Simulation summary

At the r2SCAN+rVV10 level, the reaction O-H* + HfCpCl3 → O-HfCl3* + CpH (HfCpCl3 = trichloro(cyclopentadienyl)hafnium) at a full inhibitor layer of butanethiol (bound by BuSH + OH* → C4H9S* + H2O; 3.3 per nm²), less one molecule per cell, on amorphous HfO2 with 6.7 OH per nm² (1.19 nm² cell) (remark: one patch of a glass that a learned potential made) shows a reacting H···C separation at the transition state of 1.30 Å, a reacting Hf···O separation at the transition state of 1.98 Å, a reacting O···H separation at the transition state of 1.37 Å, a reacting hafnium–carbon distance at the transition state, shortest of 5 of 2.60 Å and a reacting Hf-C distance at the transition state, longest of 5 of 3.51 Å.
At the r2SCAN+rVV10 level, H2O adsorbed on a full inhibitor layer of N,N-dimethylaniline (bound by PhNMe2 → C8H10N* + ½ H2; 2.0 per nm²) on clean W(110) surface (1.48 nm² surface unit cell) (remark: this method missed its lab check on layers' densities and losses) shows a molecular adsorption energy (negative if bound) of -0.26 eV.
At the transition-state theory on rev-vdW-DF2//r2SCAN+rVV10 level, bis(ethylcyclopentadienyl)ruthenium adsorbed on a full inhibitor layer of acetone (bound by acetone → C3H5O* + ½ H2; 4.4 per nm²), less one molecule per cell, on clean Ru(0001) surface (1.57 nm² supercell, gas pressure 10 Pa) (remark: not checked against measurements; with estimated vibrations) shows a log10 of the equilibrium fractional coverage of the molecular (non-dissociated) precursor state at 250 °C, ignoring its reactions of -5.6.
At the transition-state theory on r2SCAN+rVV10 level, the reaction [C5H7O2]* + MoF6 → F* + [C5H7O2]MoF5* at a full inhibitor layer of acetylacetone (enol) (bound by Hacac → C5H7O2* + ½ H2; 3.4 per nm²) on bare TiN(100) surface (1.78 nm² supercell, gas pressure 10 Pa) (remark: not checked against measurements; each molecule is taken to wait as the bound ion; from a constrained structure, not a true saddle; its electronic state is in doubt; the adsorbed precursor is ionized, so this holds only at about one per cell; the final products' energy is unknown; with estimated vibrations) shows a log10 of the site-normalized net reaction rate in s⁻¹ at 250 °C, with competing channels neglected of -16.4, a log10 of the site-normalized net reaction rate in s⁻¹ at 400 °C, with competing channels neglected of -10.3 and a log10 of the site-normalized net reaction rate in s⁻¹ at 550 °C, with competing channels neglected of -6.5.